Computed values

[DFT-LDA] orthorhombic Ni₄K₂TeSe₃ (Amm2, orthorhombic) (remark: doubtful: it includes the strain energy of another functional's geometry): mixing energy relative to KNi₂Te₂ and KNi₂Se₂ in the I4/mmm structure = 6.021 meV atom⁻¹
[DFT (r2SCAN)] K2Ni4Te3Se (Amm2) (remark: doubtful: the cell and its end members may not have kept one structure): mixing energy relative to KNi₂Te₂ and KNi₂Se₂ in the I4/mmm structure = 1.463 meV atom⁻¹